DFT results

| formula | case | functional | remark | result |
|---|---|---|---|---|
| α-cristobalite SiO2(101) with 4.9 single silanols per nm² | reaction O-Hf(NEtMe)3* + H → O-Hf(NEtMe)2(NMeCHMe)* + H2 (hydrogen abstraction by a radical; following O-H* + Hf(NEtMe)4 → O-Hf(NEtMe)3* + HNEtMe; the grafted Hf is bonded to one O and one OH of the surface), 1.63 nm² cell | rev-vdW-DF2//r²SCAN+rVV10 | not checked against measurements | adsorption energy before reaction (negative if bound) -0.15 eV; reaction energy (from the separated reactants to the separated products) -0.71 eV; reaction energy (from the separated reactants to the separated products, at the best site found) -0.87 eV; reaction energy (from the separated reactants to the adsorbed products, before desorption) -0.76 eV; desorption energy of the gaseous product 0.05 eV |
| otherwise hydrogen-covered (0001) face of 4H-SiC with bilayer steps | reaction SiHCl3(g) → SiCl3* + H* (dissociative adsorption; SiCl3 goes to the C atom and H to the Si atom) at an atom of a step's edge and the lower terrace's nearest (bare C and bare Si), 2.62 nm² surface cell | HSE06-D3(BJ)//r²SCAN+rVV10 | not checked against measurements | adsorption energy before reaction (negative if bound) -0.58 eV; reaction energy (from the separated reactants to the product) -3.05 eV |
| otherwise H-covered Si(111) | reaction H2O(g) → OH* + H* (dissociative adsorption) at two neighbouring top atoms (bare Si and bare Si), 1.15 nm² cell | RPBE//r²SCAN+rVV10 | not checked against measurements | adsorption energy before reaction (negative if bound) -0.49 eV; reaction energy (from the separated reactants to the product) -2.49 eV |
| clean Ge(111)-(2×2) adatom reconstruction | reaction B2H6(g) → BH3* + BH3(g) (dissociative adsorption; one BH3 stays on the Ge rest atom) at an adatom and the nearest rest atom (bare Ge and bare Ge), 1.66 nm² surface cell | rev-vdW-DF2//r²SCAN+rVV10 | not checked against measurements | adsorption energy before reaction (negative if bound) -0.28 eV; reaction energy (from the separated reactants to the separated products) 0.93 eV |
| clean germanium (001) surface with a 2×1 reconstruction | reaction BH3(g) → BH2* + H* (dissociative adsorption; BH2 goes to the Ge atom and H to the Si atom) at the two atoms of one dimer (bare Ge and bare Si), 2.56 nm² surface cell | r²SCAN+rVV10 | not checked against measurements | adsorption energy before reaction (negative if bound) -1.80 eV |